{"compound": "gaseous MnCp(CO)(PF3)⁻", "system": "doublet, anion of: carbonyl(cyclopentadienyl)(trifluorophosphine)manganese", "method": "ωB97X-D3(BJ)", "minimum center–ligand bond length r(Mn–C) [Å]": 1.759, "maximum Mn–C distance (central atom to ligand) [Å]": 2.215, "distance between Mn and P [Å]": 2.031, "angle subtended at Mn by C and the cyclopentadienyl ring centre [deg]": 134, "C–Mn–P angle [deg]": 90, "angle subtended at Mn by the cyclopentadienyl ring centre and the P atom [deg]": 136}
{"compound": "tantalum mononitride", "space_group": "P-6m2, No. 187", "system": "(10-10) cleavage with Si replacing N atoms at the fracture plane, WC prototype, Si coverage 2.95 nm⁻², i.e. 1 Si per 4 primitive in-plane cells, charge-neutral supercell, cut through an interplanar gap of 1.70 Å, one face N-terminated and the other Ta-terminated", "method": "r²SCAN", "remark": "r2SCAN probably overstates the clean faces' magnetism; the guest affects this cut only indirectly", "energy per unit area to pull the two half-crystals rigidly apart by 2.2 Å [J m-2]": 5.954, "decohesion energy for complete rigid separation [J m-2]": 6.199}
{"compound": "zircon-type ZrSiO4", "system": "Al–H defect pair (Al_Si–H_i), minimum-energy configuration at every charge state", "method": "HSE06", "remark": "the supercell may bias an open shell's anisotropy; not checked against measurements", "lowest principal value of the defect elastic dipole, q = +1, Fermi energy at the valence-band maximum (expansion positive) [eV]": 6.3, "middle principal elastic dipole moment at charge +1, Fermi level at VBM (sign convention: positive expands the crystal) [eV]": 7.6, "largest principal elastic dipole component, q = +1, Fermi level referenced to and set at the VBM (positive sign for lattice dilation) [eV]": 14.1}
{"compound": "cleavage reaction N2H4(a) → 2 NH2(a) on the CH3-covered Ru(0001) facet (5.9 CH3 per square nanometre)", "system": "1.02 nm² of surface per periodic cell", "method": "RPBE//rev-vdW-DF2", "energy barrier for the surface reaction from the adsorbed initial state [eV]": 0.32, "reverse activation barrier from the separately adsorbed products [eV]": 2.07, "ETS(covered) − ETS(clean), both relative to the gas phase [eV]": 0.52}
{"compound": "boron nitride", "space_group": "F-43m, No. 216", "system": "As replacing N at a full screw dislocation, 1/2⟨110⟩ Burgers vector, ⟨110⟩ line direction, most stable core configuration found, defect spacing 10.2 Å along the line", "method": "HSE06 on r2SCAN geometries", "remark": "the same calculation in r2SCAN missed its lab check in Si", "dislocation binding energy for a Fermi level 1.71 eV above the valence band maximum, positive if attractive [eV]": 1.80, "dislocation binding energy for a Fermi level 4.51 eV above the valence band maximum, positive if attractive [eV]": 1.84}
{"compound": "Co(CH2CHCH2)(CO)3* → Co(CO)3* + CH2CHCH2* on I-precovered, Si-terminated CoSi2(111) (6.1 I/nm²)", "system": "1.49 nm² of surface per periodic cell", "method": "RPBE//rev-vdW-DF2", "remark": "the barrier may be far too high, as the path may not begin at the reactant's lowest pose; the layer rearranges into a higher form than its reference, and a lower one may exist; the search may have missed a lower arrangement of the layer; a lower path may have been missed", "transition-state energy relative to the gas-phase reactant [eV]": 3.60}
{"compound": "titanium monocarbide", "space_group": "Fm-3m, No. 225", "system": "Fe impurity, chemical potentials bounded by the elemental phases or spontaneous vacancy formation, competing compounds not considered", "method": "RPBE on r2SCAN geometries", "remark": "the same calculation in r2SCAN missed its lab check; this route is in doubt", "activation energy for Ti-vacancy-mediated diffusion at equilibrium under Ti-rich conditions, referenced to the most stable site [eV]": 9.10, "Ti-rich equilibrium activation enthalpy of diffusion via V_C, with its most stable site as the zero of energy [eV]": 3.44, "C-rich equilibrium activation enthalpy of diffusion via V_Ti, with its most stable site as the zero of energy [eV]": 8.60, "activation energy for C-vacancy-mediated diffusion at equilibrium under C-rich conditions, referenced to the most stable site [eV]": 4.94}
{"compound": "hafnia", "space_group": "Pca21, No. 29", "system": "Sr substituting for Hf (Sr_Hf), charge -1, spin 1/2, about C1 symmetry, nucleus: Hf with 7 O at 2.04 to 2.25 Å, 3.11 Å from the atom with the most spin", "method": "PBEsol on HSE06 geometries", "remark": "this charge is never the stable one; the electron may be partly the host's own", "site spin magnetisation (Voronoi-cell integration) [electrons]": -0.004}
{"compound": "α-cristobalite SiO2(101) with 4.9 single silanols per nm²", "system": "C atom (in C6H19BHfN3O2; bonded to 3 H and N; one of 6 alike) of the adsorbed product of the step B-O-H* + Hf(NMe2)4 → B-O-Hf(NMe2)3* + HNMe2 (earlier: BCl3 binds at O-H and loses Cl as HCl, then H2O replaces the grafted group's Cl with OH, releasing HCl (twice)), coverage 0.61 per nm²", "method": "HSE06 ΔSCF on r2SCAN+rVV10 geometries", "remark": "not checked against measurements; the product may have lower forms", "C 1s core-level shift (CLS) vs. C bonded to 3 H and N in gas-phase TDMAH, averaged over 8 such atoms [eV]": -0.17}
{"compound": "aqueous Si(OH)3-Ge(GeH3)3 + OH⁻ reaction (Si–Ge cleavage, SiGe cluster model)", "system": "microsolvated by 3 extra waters, 1 mol/L etchant, associative route", "method": "LC-ωPBE-D3(BJ)/SMD//B3LYP-D4", "remark": "this method missed its lab check; in ωB97M-V/SMD it lies below a neighboring minimum, so is no barrier from that side", "ΔG‡(TS2) with respect to the separated reactants for Si–Ge bond scission at 25 °C [kJ mol⁻¹]": 17.3}
{"compound": "V_O–2H complex near the o-Hf0.5Zr0.5O2(100)/a-SiO2 interface", "system": "1.8 Å from interface 1, on the orthorhombic Hf0.5Zr0.5O2 side", "method": "HSE06", "remark": "one site in one model; the passivant doesn't stay bonded at the defect; the defect moves or rebonds away from this site; this method missed its lab check", "ε(+4/0) above the valence band of orthorhombic-phase Hf0.5Zr0.5O2 [eV]": 3.56}
{"compound": "ditantalum nitride", "space_group": "P-3m1, No. 164", "system": "randomly distributed substitutional F on N sites, 9% of N sites, equivalent to 3.0 per 100 total lattice sites, no thermal vibrations, isotropic average", "method": "LDA + Kubo-Greenwood on PBEsol geometries", "remark": "many defects may have changed form on relaxing", "residual (zero-temperature) resistivity [micro-ohm cm]": 64.5, "residual electrical resistivity normalized by defect concentration [μΩ cm per % of sites]": 21}